[LDA] a (100) superlattice of rutile TiO2 and ZrO2, 7 and 1 cation planes in turn, stress-free, space group P2/m, the ideal rutile cell's axes, single domain at 0 K and fixed strain (remark: the same calculation in r2SCAN+rVV10 missed its lab check; the rutile cell can't hold a distortion that may lower it; functionals disagree on whether it's polar; undoped rutile TiO2 comes out much too soft): orientationally averaged static dielectric constant = 470, zero-frequency relative permittivity along the layer normal = 142, εs along a = 142, b-axis static dielectric constant = 176, static dielectric tensor component εcc = 1090